Computed values

According to r2SCAN+rVV10, CsRbGa2O4 (#61) (temperature: 300) has a mean κ_lat at 300 K with no phonon–isotope scattering (r2SCAN phonon BTE) of 1.44 W m-1 K-1, a Γ_4ph/Γ_total of heat-carrying phonons at 300 K (r2SCAN, BTE) of 18.3 % and a Λ_50 at 300 K (phonon BTE, r2SCAN) of 17.0 nm.
According to DFT-r2SCAN, cubic Laves phase HfCo2 has a G of 90 GPa and an E-modulus of 233 GPa.